First-principles data

Crystal, Symmetry, System, Method, Remark, Result
tetragonal CaCu2Ge2, I4/mmm, -, r2SCAN, -, width of the hyperbolic energy window 0.00 eV; L* value 68; lowest plasma energy Ep over electric-field directions 5.47 eV; −Re(ε)/Im(ε) at a wavelength of 633 nm 0.00
monoclinic Rb2Ge2O5, Cc, -, r²SCAN+rVV10, -, cell volume per atom 18.5 Å³/atom
orthorhombic RhSn2, Cmce, -, r2SCAN, -, ΔHf -0.40 eV/atom
orthorhombic YRuSi, Pnma, -, r2SCAN, -, vF 2.77 10⁵ m/s
tetragonal Zr3Cd, P4/mmm, -, linear response in PBEsol, -, electron-phonon coupling strength 0.56
rhombohedral PdPt2Bi2Te2, R3m, element: Pt, r2SCAN, -, average Pt 4f7/2 screening shift 0.62 eV
LaYO3, R3c, -, PBE, -, ΔHf -3.46 eV/atom
AuCu3-type ThSn3, -, -, linear response in r²SCAN, -, electron-phonon coupling strength 0.76
orthorhombic K3SbS4 (potassium tetrathioantimonate), Cmc21, -, r²SCAN+rVV10, -, ΔHf -1.08 eV/atom
InGa2BO6, Pnma, -, r2SCAN, -, energy separation to the next band at the valence band maximum 0.00 eV; minimum energy separation to the next conduction band for states near the CBM 1.94 eV; minimum splitting between the top two valence bands near the VBM 0.00 eV; absolute CBM offset between spin channels 0.00 eV; energy separation between the VBM and the opposite-spin valence band edge 0.00 eV
CaCoC, P42/mmc, -, r2SCAN, -, "largest site-resolved magnetic moment 1.66 μ_B; magnetisation μ0M 0.00 T; abs(P(EF)) 0.0 %; lowest energy among non-FM spin configurations, referenced to FM -131 meV per magnetic atom"
trigonal NbTeSe, P3m1, -, r2SCAN, the magnetic order is undecided, "largest site-resolved magnetic moment 0.33 μ_B; magnetisation μ0M 0.00 T; abs(P(EF)) 0.0 %; lowest energy among non-FM spin configurations, referenced to FM 0.0 meV per magnetic atom"